First-principles data

r²SCAN run on LiHf2ZrN4 (space group P4/mmm) finished: shear elastic modulus = 187 GPa, E-modulus = 450 GPa
r²SCAN run on Zn3BeS4 (space group P-43m) finished: shear elastic modulus = 42 GPa, E-modulus = 107 GPa
r²SCAN+rVV10 run on CuInGe2N4 (space group I-4) finished: shear elastic modulus = 76 GPa, E-modulus = 200 GPa
r²SCAN run on BeSiSe3 (space group Cm) finished: shear elastic modulus = 29 GPa, E-modulus = 71 GPa
r²SCAN run on Mn3Fe4Co8Ni (space group Pm-3m) finished: shear elastic modulus = 119 GPa, E-modulus = 298 GPa
r²SCAN run on MnFeSi2 (space group P2_1) finished: shear elastic modulus = 114 GPa, E-modulus = 286 GPa
r²SCAN+rVV10 run on RbTiO(NO3)3 (space group P2_1) finished: shear elastic modulus = 10 GPa, E-modulus = 24 GPa
r²SCAN run on Li3Pt4Ge (space group I4/mmm) finished: shear elastic modulus = 69 GPa, E-modulus = 180 GPa
r²SCAN+rVV10 run on Sr9Y2O12 (space group Cmmm) finished: shear elastic modulus = 55 GPa, E-modulus = 139 GPa
r²SCAN+rVV10 run on AgAuO3 (space group C2) finished: shear elastic modulus = 42 GPa, E-modulus = 112 GPa
r²SCAN run on CaLa2Bi2HfO4 (space group Amm2) finished: shear elastic modulus = 18 GPa, E-modulus = 48 GPa
r²SCAN run on BaYbF4 (space group I41/amd) finished: shear elastic modulus = 30 GPa, E-modulus = 79 GPa
r²SCAN+rVV10 run on Ca2TeSe (space group R-3m) finished: shear elastic modulus = 32 GPa, E-modulus = 78 GPa
r²SCAN+U run on Na3Li2Cu3Ti4O12 (space group P-62m) finished: shear elastic modulus = 53 GPa, E-modulus = 137 GPa
r²SCAN+rVV10 run on PtTe3 (space group Ia-3d) finished: shear elastic modulus = 32 GPa, E-modulus = 84 GPa
r²SCAN+rVV10 run on tricesium bismuthide (space group Fm-3m) finished: shear elastic modulus = 5 GPa, E-modulus = 14 GPa